Computed values

Ag₁₈AuHg₃In₆ (C2/m, #12) by r2SCAN → magnetic moment 0.00 μB per atom